DFT (PBEsol) gives the Cu-Ni-Co compound CuNiCo4 (F-43m, cubic) a net magnetization of 1.25 μ_B/atom.
PET-OMAD-S (machine-learned potential) gives ordered Si0.75Ge0.25O2 (C2, monoclinic) an incompressibility of 14 GPa.
DFT (PBEsol) predicts that Ru3As2 (ruthenium arsenide) (P-3m1, trigonal) (remark: without LO-TO splitting) has a highest-frequency Γ mode without LO–TO splitting of 297 cm^-1.
r2SCAN meta-GGA gives Nb2TiAlC2 (P63mc) a computed band gap of 0.00 eV.
r2SCAN meta-GGA predicts that AlGa4N3O3 (Pmm2, orthorhombic) (remark: doubtful) has a hole conductivity effective mass (directional harmonic mean) of 2.158 m_0.
DFT (PBEsol) gives Fe3GeAl2 (P4/mmm, tetragonal) (remark: without LO-TO splitting) a highest-frequency Γ mode without LO–TO splitting of 352 cm^-1.
MACE-MPA-0 (machine-learned potential) gives the Co-Ga-Al compound Co3GaAl2 (P4/mmm, tetragonal) (remark: without LO-TO splitting) a highest-frequency Γ mode without LO–TO splitting of 359 cm^-1.
HSE06 hybrid DFT predicts that MgMnNi4Au2N2 (I4/mmm, tetragonal) (-3% biaxial (100) strain at constant perpendicular cell length) (remark: not the ground state) has an electronic DOS in a window of about ±0.2 eV centered on the Fermi energy of 0.139 states/eV per atom, a spin polarisation in the vicinity of the Fermi level of -16.25 % and a maximum site-projected spin moment of 3.378 μ_B.